Computed values

Formula	Symmetry	Case	Functional	Result	expt.
Ga4SnSb2Te	I-42m	temperature: 600, carriers: electrons, doping: 19	strained cells' stresses (r2SCAN+rVV10)	longitudinal elastic constant supplied to AMSET 92 GPa	-
Cd2SiS4	I-42m	(001) surface	r2SCAN+rVV10	γ_surf 0.6 J/m2	-
Zr3AlO	Cmcm	-	r²SCAN	spectral width of the hyperbolic region 0.00 eV; chroma 2; perceptual lightness L* 76; CIE a* -1; colour coordinate b* 2; lowest of the three principal plasma energies 1.90 eV	-
Cr2Ta2O11	P21/m	-	r2SCAN+U	density 4.79 g/cm3; decomposition energy (negative if stable) -13 meV/atom	-
CuInSnSe4	I-4	-	r²SCAN	mean atomic volume 27 Å³ per atom	-
Ca4Au	C2/m	-	r²SCAN	bulk modulus 24 GPa	-
Cd2BeO3	Cmc21	-	HSE06	calculated VBM–CBM gap 2.2 eV	-
Mg2TeSe	R3m	-	derived from AMSET without the carriers' screening of phonons (r2SCAN's bands fitted to HSE06's, with spin-orbit coupling), and from the phonons' Boltzmann equation (r2SCAN)	maximum n-type thermoelectric figure of merit at 600 K (κ_L scaled from 300 K) 0.0327	-
Na2ZnGe	Cmcm	-	r2SCAN+rVV10	magnetization M 0.0 μB/atom	-
Fe7Co	P4/mmm	-	r2SCAN+rVV10	magnetization M 2.5 μB/atom	-
MgZn2Se3	Cmc21	-	r²SCAN	formation energy -1.0 eV/atom	-
ScGaO3	P63cm	-	HSE06	calculated E_g^dir 5.16 eV	-
CaMnFeSi2	I-4m2	-	r²SCAN	formation energy -0.4 eV/atom	-
MgZrO3	R-3	-	r²SCAN	density 4.68 g/cm3; decomposition energy (negative if stable) 70 meV/atom; cohesion energy 6.55 eV/atom	-
Na3MoN3	Cc	-	a fit to the RPA's screening (on r2SCAN's bands)	screening wave vector 1.20 Å⁻¹	-
rhombohedral As2Te3	-	-	r2SCAN+rVV10	density 6.24 g/cm3; decomposition energy (negative if stable) 17 meV/atom; cohesion energy 2.72 eV/atom	As2Te3 (C2/m): cohesive energy 2.64 eV per atom (heats of formation); As2Te3 (monoclinic, C2/m): density 6 g/cm³ (single crystal, 293 K)
NiBSe3	C2/m	-	HSE06	calculated VBM–CBM gap 0.4 eV	-
Zr5Al3C	P63/mcm	(11-22) surface	r²SCAN	γ_surf 1.9 J/m2	-
NaNb3O8	P21/c	-	fully quasi-harmonic phonons in HSE06 (with r2SCAN's k-mesh correction)	HSE06 fully quasi-harmonic mean linear CTE at 300 K 9.4 10⁻⁶/K	-
B2 ScAl	Pm-3m	-	r²SCAN	calculated VBM–CBM gap 0.0 eV	-
Tm4B6O15	C2/c	-	r²SCAN	bulk modulus 174 GPa	-
defect chalcopyrite ZnIn2Se4	-	-	r2SCAN's bands fitted to HSE06's (with spin-orbit coupling)	band gap used in the calculation (HSE06 with spin-orbit coupling) 1.83 eV	-
NdBr2Cl	Pm	-	r2SCAN+rVV10	density 5.01 g/cm3; decomposition energy (negative if stable) 5 meV/atom	-
ScSbO4	Cmmm	gap: G0W0, wavelength: 193, period: 100, width: 30, height: 150	r2SCAN+rVV10 with the gap of G₀W₀@r2SCAN, with independent particles	193 nm refractive index (RI) of the film 2.29; extinction coefficient k of the film at 193 nm 0.16	-